Calculated properties

Within PBEsol, the (110) surface plane of tetragonal GaZn2Ti3 (space group P4/mmm) (5.9 Å film) is found to have a work function φ of 3.95 eV.

The (110) surface plane of orthorhombic Au2RhNb2 (space group Immm) (9.3 Å film) was studied in MS-PBEl, where its work function φ equals 4.72 eV.

Within r2SCAN, the (010) surface plane of orthorhombic RuTa2Sc (space group Immm) (9.0 Å film) is found to have a work function φ of 4.43 eV.

A slab model of the (10-10) surface of SnAg6Sr2 (about 10 Å thick (on the ordered crystal's own axes), with Cu for the outermost Ag) was studied in PBEsol, where its work function φ equals 2.97 eV.

The (101) surface plane of tetragonal AlRu3Ta2 (space group P4/mmm) (8.8 Å film) was studied in PBEsol, where its work function φ equals 3.92 eV.

Within r2SCAN+D3(BJ)+SOC, the (100) surface plane of tetragonal TaHfN (space group P4/nmm) (4.9 Å film) is found to have a work function φ of 3.30 eV.

Experimentally, Ni (Fm-3m) has a work function of 5.15 eV (clean metal electrode). Within r2SCAN, the (311) surface plane of fcc Ni (11.5 Å film) is found to have a work function φ of 4.53 eV.

The (100) surface plane of tetragonal NiIr (space group I41/amd) (5.4 Å film) was studied in TM, where its work function φ equals 5.37 eV.

The (100) surface of HoRu2Ge2 (space group I4/mmm) (4.2 Å film) was studied in PBEsol, where its work function φ equals 4.43 eV.

Within r2SCAN, the (001) surface plane of orthorhombic IrFe2 (space group Cmcm) (10.1 Å film) (remark: not the ground state; doubtful) is found to have a work function φ of 4.97 eV.

The (110) surface of AuSb (space group Fm-3m) (8.0 Å film) was studied in HSE12s, where its work function φ equals 4.76 eV.

Within LDA, the (10-10) surface of Zr6CN2 (space group P-31m) (14.7 Å film) is found to have a work function φ of 3.27 eV.